Simulation summary

crystal & space group & case & theory & result \\
\hline
Co$_2$Pd & #164 & (0001) plane strained biaxially by -3% & MACE-MPA-0 (machine-learned potential) & lowest optical phonon frequency at Γ (imaginary shown as negative) 102.8 cm-1 \\
ordered W$_{0.75}$Mo$_{0.25}$S$_2$ & #187 & - & PBE+D3(BJ) & lowest optical phonon frequency at Γ (imaginary shown as negative) 21.45 cm-1; ε$_∞$ (isotropic average) 11.89; directionally averaged long-wavelength refractive index 3.449 \\
alpha-SnO & #129 & ε = +2.4% along [001], all other strain components zero & LDA & lowest optical phonon frequency at Γ (imaginary shown as negative) 114.4 cm-1 \\
MoSTe & #160 & (0001)-plane biaxial strain: +3.6%, cell clamped out of plane & rev-vdW-DF2 & lowest optical phonon frequency at Γ (imaginary shown as negative) 155.2 cm-1 \\